According to DFT-r2SCAN, a (10-10)-oriented surface of InAuYb in P-62m, #189 (t_film = 6.7 Å) (remark: doubtful) has an electronic DOS in a window of about ±0.2 eV centered on the Fermi energy of 1.318 states/eV per atom.

At the DFT-PBEsol level, a (110)-oriented surface of PtRh3 in P4/mmm, #123 (t_film = 3.8 Å) (remark: doubtful) shows an electronic DOS in a window of about ±0.2 eV centered on the Fermi energy of 2.227 states/eV per atom.

At the SG4 level, a (010)-oriented surface of Sr2N2F in C2/c, #15 (t_film = 8.4 Å) shows an electronic DOS in a window of about ±0.2 eV centered on the Fermi energy of 0.592 states/eV per atom.

At the DFT-PBEsol level, a (11-20)-oriented surface of Cu2NiCo in P3m1, #156 (t_film = 5.0 Å) shows an electronic DOS in a window of about ±0.2 eV centered on the Fermi energy of 0.997 states/eV per atom, a spin polarisation near the Fermi level of -66.72 % and a maximum spin magnetic moment on a single atom of 1.879 Bohr magnetons.

According to vdW-DF3-opt2, a (101)-oriented surface of Al2Cu4Y in I4/mmm, #139 (t_film = 4.0 Å) has an electronic DOS in a window of about ±0.2 eV centered on the Fermi energy of 0.598 states/eV per atom.

At the DFT-PBEsol level, a (11-20)-oriented surface of ZnAu3 in P-6m2, #187 (t_film = 7.3 Å) shows an electronic DOS in a window of about ±0.2 eV centered on the Fermi energy of 0.334 states/eV per atom.

According to DFT-PBEsol, a (100)-oriented surface of Pd2V in Immm, #71 (t_film = 6.7 Å) has an electronic DOS in a window of about ±0.2 eV centered on the Fermi energy of 1.158 states/eV per atom, a spin polarisation near the Fermi level of 17.89 % and a maximum spin magnetic moment on a single atom of 0.983 Bohr magnetons.

According to HSEsol, the (110) surface of NiAlGe in F-43m (7.9 Å film) (remark: doubtful) has an electronic DOS in a window of about ±0.2 eV centered on the Fermi energy of 0.462 states/eV per atom.

At the DFT-r2SCAN level, a (001)-oriented surface of Co4Ir in I4/mmm, #139 (t_film = 8.5 Å) shows an electronic DOS in a window of about ±0.2 eV centered on the Fermi energy of 0.814 states/eV per atom, a spin polarisation near the Fermi level of -40.84 % and a maximum spin magnetic moment on a single atom of 2.008 Bohr magnetons.

According to TASK, a (110)-oriented surface of InAg2Dy in Fm-3m, #225 (t_film = 4.9 Å) (remark: doubtful) has an electronic DOS in a window of about ±0.2 eV centered on the Fermi energy of 0.930 states/eV per atom.

According to DFT-r2SCAN, a (11-20)-oriented surface of BiInAuNi3 in P3m1, #156 (t_film = 4.4 Å) has an electronic DOS in a window of about ±0.2 eV centered on the Fermi energy of 0.849 states/eV per atom.

According to N12, MoTa2 in C2/m, #12 has an electronic DOS in a window of about ±0.2 eV centered on the Fermi energy of 0.854 states/eV per atom.

According to optB88-vdW, a (100)-oriented surface of MoW2Ta3 in P2/m, #10 (t_film = 11.2 Å) has an electronic DOS in a window of about ±0.2 eV centered on the Fermi energy of 0.927 states/eV per atom.

According to N12, a (101)-oriented surface of CuUSb2 in P4/nmm, #129 (t_film = 11.7 Å) has an electronic DOS in a window of about ±0.2 eV centered on the Fermi energy of 1.302 states/eV per atom, a spin polarisation near the Fermi level of 72.86 % and a maximum spin magnetic moment on a single atom of 2.484 Bohr magnetons.

At the DFT (LDA) level, a two-dimensional crystal of ScIBr in P21/m, #11 (number of layers: 3) (remark: doubtful: the cells may differ in a second way, such as a distortion that only some of them made, so their differences needn't come from the stated change) shows an electronic DOS in a window of about ±0.2 eV centered on the Fermi energy of 0.712 states/eV per atom.

According to HSE12s, a (110)-oriented surface of PtTa in P4/nmm, #129 (t_film = 14.2 Å) (remark: doubtful) has an electronic DOS in a window of about ±0.2 eV centered on the Fermi energy of 0.538 states/eV per atom.

At the DFT-PBEsol level, a (100)-oriented surface of GaPdRh in I4mm, #107 (t_film = 11.6 Å) shows an electronic DOS in a window of about ±0.2 eV centered on the Fermi energy of 0.744 states/eV per atom.

According to DFT (LDA), the (110) surface of In6GaBi2 in C2/m (9.3 Å film) has an electronic DOS in a window of about ±0.2 eV centered on the Fermi energy of 0.446 states/eV per atom.

According to DFT (LDA), a two-dimensional crystal of Pd3PtSe8 in C2/m, #12 (number of layers: 2) has an electronic DOS in a window of about ±0.2 eV centered on the Fermi energy of 0.386 states/eV per atom.

At the GAM level, a (100)-oriented surface of GaNbZr in P4/nmm, #129 (t_film = 5.7 Å) shows an electronic DOS in a window of about ±0.2 eV centered on the Fermi energy of 1.244 states/eV per atom.

At the PBEsol+SOC level, EuOBr in P4/nmm, #129 shows an electronic DOS in a window of about ±0.2 eV centered on the Fermi energy of 1.800 states/eV per atom, a maximum spin magnetic moment on a single atom of 6.022 Bohr magnetons and a maximum absolute site-resolved orbital moment m_orb of 0.986 Bohr magnetons.

According to DFT-PBEsol, a (001)-oriented surface of GaPd8Te2 in P-1, #2 (t_film = 12.7 Å) has an electronic DOS in a window of about ±0.2 eV centered on the Fermi energy of 0.453 states/eV per atom.

At the r²SCAN+D3(BJ) level, a two-dimensional crystal of ReW2S3Se3 in Cm, #8 (number of layers: 2) shows an electronic DOS in a window of about ±0.2 eV centered on the Fermi energy of 0.449 states/eV per atom.

According to DFT (LDA), a (110)-oriented surface of GaIn2Te3 in I4/mmm, #139 (t_film = 12.1 Å) (remark: doubtful) has an electronic DOS in a window of about ±0.2 eV centered on the Fermi energy of 0.407 states/eV per atom.